Simulation summary

With RPBE, we obtain for CaHgZnO3 (space group Cm) (at 8 GPa) (remark: doubtful) a DOS within ~0.2 eV of EF of 0.024 states/eV per atom.

With PBE, we obtain for ZrTi₃Si₃Ge (space group Pm) (under biaxial strain of -2.25% in the (001) plane, other dimensions fixed) a DOS within ~0.2 eV of EF of 0.299 states/eV per atom, an E_strain of 18.30 meV atom⁻¹ and an average in-plane stress (tensile positive) of -8.412 GPa.

Calculations on TiSn (space group P-3m1) with r2SCAN+rVV10 yield a DOS within ~0.2 eV of EF of 0.792 states/eV per atom, a ⟨vF⟩ of 3.075 10⁵ m/s, a near-EF spin polarization of -24.51 % and a maximum local spin moment of 1.079 μB.

With PBEsol, we obtain for Ni₂NCl (space group C2) (lattice fixed to that of Cu₂NCl) a DOS within ~0.2 eV of EF of 0.903 states/eV per atom, a ⟨vF⟩ of 2.078 10⁵ m/s, a near-EF spin polarization of 3.50 % and a maximum local spin moment of 0.221 μB.

Calculations on Al5Co3 (space group Im-3m) with r2SCAN+rVV10 yield a DOS within ~0.2 eV of EF of 0.303 states/eV per atom, a near-EF spin polarization of -10.29 % and a maximum local spin moment of 0.744 μB.

Calculations on VC (space group P-6m2) (under biaxial strain of +2% in the (0001) plane, other dimensions fixed) with WC yield a DOS within ~0.2 eV of EF of 0.682 states/eV per atom, a ⟨vF⟩ of 2.744 10⁵ m/s, a near-EF spin polarization of -6.17 %, a maximum local spin moment of 0.660 μB, an E_strain of 13.30 meV atom⁻¹ and an average in-plane stress (tensile positive) of 11.35 GPa.

Calculations on MoP (space group P-6m2) (-3% biaxial strain in the (10-10) plane, other dimensions held) with PBEsol yield a DOS within ~0.2 eV of EF of 0.384 states/eV per atom and a ⟨vF⟩ of 6.311 10⁵ m/s.

With PBEsol, we obtain for TiMoNi₂Si₄ (space group P2/m) a DOS within ~0.2 eV of EF of 0.500 states/eV per atom.

With PBEsol, we obtain for Re6CdGeC2 (space group P4/mmm) a DOS within ~0.2 eV of EF of 0.925 states/eV per atom.

With r2SCAN+rVV10, we obtain for Ru₃Cu (space group Pmm2) (lattice fixed to that of Ru₃Pt) a DOS within ~0.2 eV of EF of 1.277 states/eV per atom and a ⟨vF⟩ of 2.730 10⁵ m/s.

Calculations on full-Heusler Co₂ZrGa with r²SCAN yield a DOS within ~0.2 eV of EF of 0.354 states/eV per atom, a ⟨vF⟩ of 4.009 10⁵ m/s, a near-EF spin polarization of 77.97 %, a G_VRH of 80.97 GPa, a modulus of elasticity (Hill average) of 210.0 GPa and a single-crystal elastic constant C11 of 262.4 GPa.

With PBEsol, we obtain for AlCd₂ (space group I4/mmm) a DOS within ~0.2 eV of EF of 0.310 states/eV per atom and a ⟨vF⟩ of 12.27 10⁵ m/s.

With PBE, we obtain for Cu a DOS within ~0.2 eV of EF of 0.292 states/eV per atom, a ⟨vF⟩ of 11.27 10⁵ m/s, a G_VRH of 53.63 GPa, a modulus of elasticity (Hill average) of 143.4 GPa, a single-crystal elastic constant C11 of 181.0 GPa and a single-crystal elastic constant C12 of 129.6 GPa. When Cu (Fm-3m) is measured, the shear modulus is 46 GPa (99.90% pure), the Young's modulus is 125 GPa (annealed), the C11 is 170 GPa (fcc) and the C12 is 121 GPa (fcc, single crystal, 298 K).

Calculations on CuSbF₂Br₂ (space group P4mm) with LAK yield a DOS within ~0.2 eV of EF of 0.109 states/eV per atom.

With PBE, we obtain for an ultrathin sheet of NbSe₂ (uniaxial strain of +1.5% in the sheet plane, transverse to the shortest primitive vector) a DOS within ~0.2 eV of EF of 0.917 states/eV per atom, an E_strain of 1.808 meV atom⁻¹ and a 2D uniaxial stress σ (positive in tension) of 1.149 N/m.

Calculations on TaReSe₄ (space group P-6m2) with PBE yield a DOS within ~0.2 eV of EF of 0.772 states/eV per atom.

Calculations on TaWMo₂ (space group P2/m) ((001)-plane biaxial strain: -1%) with revPBE yield a DOS within ~0.2 eV of EF of 0.419 states/eV per atom, a ⟨vF⟩ of 7.299 10⁵ m/s, an E_strain of 4.408 meV atom⁻¹ and an average in-plane stress (tensile positive) of -4.386 GPa.

With rSCAN, we obtain for ordered Ta₀.₂Nb₀.₈C (space group Amm2) (lattice fixed to that of TaNb₄N₅) a DOS within ~0.2 eV of EF of 0.705 states/eV per atom.

With PBEsol, we obtain for Fe₂CoNi (space group P4/mmm) a DOS within ~0.2 eV of EF of 1.173 states/eV per atom, a ⟨vF⟩ of 2.799 10⁵ m/s, a near-EF spin polarization of 6.23 % and a maximum local spin moment of 2.265 μB.

Calculations on Ba₂TiRuO₆ (space group Pmm2) (+1.5% [010]/[100] shear strain) with PBEsol yield a DOS within ~0.2 eV of EF of 0.393 states/eV per atom, a near-EF spin polarization of 9.35 %, a maximum local spin moment of 0.195 μB, an E_strain of 0.987 meV atom⁻¹ and a shear stress of 1.667 GPa.

With PBE, we obtain for Ti₂CO (space group R-3m) (under biaxial strain of +2% in the (11-20) plane, other dimensions fixed) a DOS within ~0.2 eV of EF of 0.455 states/eV per atom, an E_strain of 13.21 meV atom⁻¹ and an average in-plane stress (tensile positive) of 9.786 GPa.

Calculations on CoTe2 (space group P-3m1) with rev-vdW-DF2 yield a DOS within ~0.2 eV of EF of 0.510 states/eV per atom and a ⟨vF⟩ of 5.674 10⁵ m/s.

Calculations on HfTiGe2 (space group Cmmm) (on the lattice of HfTiSi2) with PBE yield a DOS within ~0.2 eV of EF of 0.465 states/eV per atom.

With LDA, we obtain for NbSiO₄ (space group Cmmm) a DOS within ~0.2 eV of EF of 0.198 states/eV per atom.